Calculated properties

With harmonic transition-state theory on optB88-vdW//rev-vdW-DF2, we obtain for the dissociation of adsorbed AlF₃ into adsorbed AlF₂ and F on the Al/Rh-terminated RhAl(110) surface (remark: the same calculation in rev-vdW-DF2 missed its lab check on barriers) a log10 of the forward rate constant in s⁻¹ (200 °C) of 6.3, a log10 of the forward rate constant in s⁻¹ (300 °C) of 7.6, a log10 of the forward rate constant in s⁻¹ (400 °C) of 8.5, a log10 of the backward rate constant in s⁻¹ (300 °C, per site at unit coverages) of 11.4 and a log10 of the reaction probability per collision from the gas (300 °C) of 0.0.
With harmonic transition-state theory on r2SCAN+rVV10//rev-vdW-DF2, we obtain for breakdown of CHCC(C)CHCHC already adsorbed on iridium (211) into CHCCCHCHC* and adsorbed C (remark: the same calculation in rev-vdW-DF2 missed its lab check on barriers; a much lower path may exist) a log10 of the forward rate constant in s⁻¹ (200 °C) of -3.8, a log10 of the forward rate constant in s⁻¹ (300 °C) of -0.9, a log10 of the forward rate constant in s⁻¹ (400 °C) of 1.2 and a log10 of the backward rate constant in s⁻¹ (300 °C, per site at unit coverages) of -4.7.
With harmonic transition-state theory on r2SCAN+rVV10//rev-vdW-DF2, we obtain for the surface reaction Al(CH₃)₃_ads → Al(CH₃)₂_ads + CH₃_ads on Mo(110) with a F precoverage of 7.1 × 10¹⁴ atoms/cm² (cell cross-section 1.12 nm^2) (remark: the same calculation in rev-vdW-DF2 missed its lab check on clean surfaces' barriers; the layer rearranges into a higher form than its reference, and a lower one may exist; no saddle, as the path falls straight to the products; may be too fast, as any rise to the separated fragments isn't counted) a log10 of the forward rate constant in s⁻¹ (200 °C) of 13.0, a log10 of the forward rate constant in s⁻¹ (300 °C) of 13.1, a log10 of the forward rate constant in s⁻¹ (400 °C) of 13.1 and a log10 of the reaction probability per collision from the gas (300 °C, if the layer doesn't block it) of 0.0.
With harmonic transition-state theory on RPBE//rev-vdW-DF2, we obtain for the reaction CH3C(CH)N* → CH3C(C)N* + H* on Co(0001) a log10 of the forward rate constant in s⁻¹ (200 °C) of 6.2, a log10 of the forward rate constant in s⁻¹ (300 °C) of 7.4, a log10 of the forward rate constant in s⁻¹ (400 °C) of 8.3 and a log10 of the backward rate constant in s⁻¹ (300 °C, per site at unit coverages) of 7.9.
With harmonic transition-state theory on r2SCAN+rVV10//rev-vdW-DF2, we obtain for the splitting of Al(C₂H₅)₃* into Al(C₂H₅)₂* and C₂H₅* on the aluminum-terminated (001) face of theta-CuAl₂ after preadsorption of 8.2 chlorine atoms per square nanometer (cell cross-section 1.46 nm^2) (remark: the same calculation in rev-vdW-DF2 missed its lab check on clean surfaces' barriers; the surface itself rearranges; may be too fast, as any rise to the separated fragments isn't counted) a log10 of the forward rate constant in s⁻¹ (200 °C) of 3.6, a log10 of the forward rate constant in s⁻¹ (300 °C) of 5.0 and a log10 of the forward rate constant in s⁻¹ (400 °C) of 5.9.
With harmonic transition-state theory on r2SCAN+rVV10//rev-vdW-DF2, we obtain for Br atom transfer from adsorbed NbBr₂ to the Si-terminated NbSi₂(101̄2) surface, leaving NbBr* (remark: the same calculation in rev-vdW-DF2 missed its lab check on barriers; the surface itself rearranges) a log10 of the forward rate constant in s⁻¹ (200 °C) of 9.6, a log10 of the forward rate constant in s⁻¹ (300 °C) of 10.2 and a log10 of the forward rate constant in s⁻¹ (400 °C) of 10.6.
With harmonic transition-state theory on RPBE//rev-vdW-DF2, we obtain for the reaction Al(CH3CH(CH2)CH3)F* → AlF* + CH3CH(CH2)CH3* on Al-terminated γ-TiAl(110) a log10 of the forward rate constant in s⁻¹ (200 °C) of 6.9, a log10 of the forward rate constant in s⁻¹ (300 °C) of 7.9, a log10 of the forward rate constant in s⁻¹ (400 °C) of 8.6 and a log10 of the backward rate constant in s⁻¹ (300 °C, per site at unit coverages) of 11.2.
With harmonic transition-state theory on optB88-vdW//rev-vdW-DF2, we obtain for Br atom transfer from adsorbed SiBr₃CH₃ to the Si-terminated Mo₃Si(110) surface, leaving SiBr₂CH₃* (remark: the same calculation in rev-vdW-DF2 missed its lab check on barriers; an adsorbed state has a lower form, perhaps behind a barrier; DFT didn't follow the whole path) a log10 of the forward rate constant in s⁻¹ (200 °C) of 10.2, a log10 of the forward rate constant in s⁻¹ (300 °C) of 10.6 and a log10 of the forward rate constant in s⁻¹ (400 °C) of 10.8.